Simulation summary

Compound	Space group	System	Method	Remark	Result
freestanding (101)-oriented Hf0.5Zr0.5O2 thin film 16 cation layers thick, cut from the ferroelectric orthorhombic Pca2_1 phase	-	clean slab, c as the polar axis, Hf layers alternating with Zr layers	r2SCAN+rVV10	this method missed its lab check; it may have no barrier to the lower form; only metastable	interlayer relaxation between cation layers 7 and 8 relative to the bulk (numbered from the positive polar surface) 1.1 %; interlayer relaxation between cation layers 8 and 9 relative to the bulk (numbered from the positive polar surface) 1.1 %; interlayer relaxation between cation layers 9 and 10 relative to the bulk (numbered from the positive polar surface) 1.0 %; interlayer relaxation between cation layers 10 and 11 relative to the bulk (numbered from the positive polar surface) 1.3 %; interlayer relaxation between cation layers 11 and 12 relative to the bulk (numbered from the positive polar surface) 1.3 %; interlayer relaxation between cation layers 12 and 13 relative to the bulk (numbered from the positive polar surface) 0.4 %
CH3C(O)CHC(CH2)O on the mixed cobalt/silicon-terminated CoSi (100) surface	-	-	RPBE//rev-vdW-DF2	the same calculation in rev-vdW-DF2 missed its lab check	formation energy relative to CH4(g), H2O(g) and H2(g) 6.19 eV
Br-Si(100)(2×1) with one Si-Br bond on each dimer atom	-	one impact of a neutral 25 eV Ar atom, incident along the normal, on a line that passes 0.53 Å from Si 2.5 Å below the top and 1.39 Å from Si 3.8 Å below the top, slab at 0 K, depths below the host's highest atom, negative above it	r2SCAN molecular dynamics	one trajectory, not a mean	depth of the projectile at t = 1.2 fs -5.17 Å; depth of the projectile at t = 7.1 fs -4.52 Å; depth of the projectile at t = 13 fs -3.87 Å; depth of the projectile at t = 19 fs -3.22 Å; depth of the projectile at t = 25.2 fs -2.58 Å; depth of the projectile at t = 31.6 fs -1.93 Å
the gas-phase dissociative ionization e⁻ + Pd(OH)2 → Pd(OH) + OH⁺ + 2 e⁻	-	-	ωB97M-V//ωB97X-D3(BJ)	not checked against measurements	Eth (thermochemical, 0 K) 15.30 eV
transition state of the gas-phase reaction Hf(N(CH3)2)3Cp + cyclo[OSiH2OSiH2] → Hf(OSiH2OSiH2N(CH3)2)(N(CH3)2)2Cp	-	singlet path, step 2 of 2; second reactant: a molecular model of a siloxane ring of two Si; surface modeled: silica	ωB97X-D3(BJ)	-	absolute frequency of the imaginary mode 108 cm⁻¹; Hirshfeld charge of the first reactant fragment 0.22 e
NH2⁻ + Rh DEA channel of gaseous Rh(NH2)	-	-	r2SCAN-D4//ωB97X-D3(BJ)	not checked against measurements; a ground state's spin is unsure; an atom's spin-orbit lowering may be too small	Eth (thermochemical, 0 K) 2.04 eV
Au	Fm-3m	W on Au's site at the intrinsic stacking fault on (111)	DFT-r2SCAN	-	Q_Bader(W), site nearest the fault plane 1.18 e; nearest-neighbor distance of W on the site nearest the fault plane 2.87 Å; net atomic charge of W from Bader analysis, far from the fault 1.18 e; nearest-neighbor distance of W far from the fault 2.862 Å; defect relaxation volume away from the fault, in the bulk-like region -1.4 Å³
α-quartz SiO2(0001) with 9.7 F per nm²	-	etch step (*O)SiF3 + FNO(g) → *ONO + SiF4(g) (FNO breaking the last Si-O back bond; once the site has reacted with 1 HF), 1.44 nm² cell	r2SCAN+rVV10	this method missed its lab check on barriers; a lower path may exist	ΔE‡ relative to the adsorbed reactants 0.97 eV; transition-state energy relative to the separated reactants 0.70 eV; reverse barrier height measured from the adsorbed product state 1.17 eV; largest forward energy span between any two states of the reaction profile, including desorption 0.97 eV
H atom loss from gaseous BH(NH2)2 to form B(NH2)2	-	-	r2SCAN-D4//ωB97X-D3(BJ)	not checked against measurements	dissociation energy at 0 K 4.32 eV
monolayer of MoS2, then modified (added O: 0.7 per nm²)	-	recoil ejection of O from the surface, T = 0 K, cell area A = 1.40 nm², E_recoil = 4.231 eV, outward and ⊥ surface, outermost O bound to 1 surface S, single trajectory	r2SCAN molecular dynamics	-	net potential-energy increase ΔEp after 8.63 fs 2.31 eV; net potential-energy increase ΔEp after 27.52 fs 3.54 eV; net potential-energy increase ΔEp after 48.52 fs 3.57 eV; net potential-energy increase ΔEp after 72.52 fs 3.65 eV
amorphous ternary oxide containing gallium and zinc in a mole ratio of 1 to 1	-	O atom (neighbours Ga at 1.81 Å (which has 4 O), Ga at 1.85 Å (3 O), Ga at 1.92 Å (5 O); 3.21 Å from the defect) at an O vacancy (charge +1; the missing O was bonded to 2 Ga and 2 Zn; nearest metals Ga at 1.7 Å, Zn at 2.0 Å, Ga at 2.5 Å, Zn at 2.7 Å and Zn at 2.9 Å)	LAK on r2SCAN geometries	not checked against measurements; a learned potential made the glass; this form is never the stable one in HSE06	isotropic hyperfine interaction constant of the ¹⁷O nucleus -29.1 MHz; smallest-magnitude principal component of the oxygen-17 hyperfine interaction -20.1 MHz; intermediate-magnitude principal value of the ¹⁷O hyperfine tensor -20.3 MHz; principal value of A(¹⁷O) with the largest magnitude -47.0 MHz
amorphous In-Ga-Zn oxide (In:Ga:Zn = 10:1:1)	-	O atom (neighbours In at 2.07 Å (which has 5 O), In at 2.10 Å (6 O), In at 2.13 Å (6 O); 2.88 Å from the defect) at an O vacancy (charge 0; the missing O was bonded to 3 In; nearest metals In at 1.9 Å, In at 2.0 Å, In at 2.3 Å, In at 3.5 Å and In at 3.8 Å)	DFT-r2SCAN	not checked against measurements; a learned potential made the glass; it may ionize in a larger cell; with the core hole its sign may differ	initial-state oxygen 1s core-electron binding energy minus its mean value in the film without defects -0.49 eV; O 1s binding energy shift in the initial-state approximation, relative to the same atom without the defect 0.36 eV